Computed values

## orthorhombic CsF₄Lu in Cmcm, orthorhombic
r2SCAN results
ion-clamped dielectric constant: 2.07
lowest optical phonon frequency at Γ: 45 cm-1
wavenumber of the highest vibrational mode at the Brillouin zone center with TO–LO splitting: 536 cm-1

## monoclinic Mo₃O₁₅Te₂ in Cc, monoclinic
r2SCAN results
ion-clamped dielectric constant: 5.51
lowest optical phonon frequency: 80 cm-1
maximum principal-axis Born charge Z* for Mo: 8.62 e
refractive index for light polarised along the slowest principal axis: 2.43

## hexagonal KPb₂SbTe₄ in P6₃/mmc, hexagonal
r2SCAN results
ion-clamped dielectric constant: 15.77

## cubic Ba₄Bi₃NaO₁₂ in Im3̄m, cubic
r2SCAN results
ion-clamped dielectric constant: 4.65
lowest optical phonon frequency at Γ: -79 cm-1
wavenumber of the highest vibrational mode at the Brillouin zone center with TO–LO splitting: 681 cm-1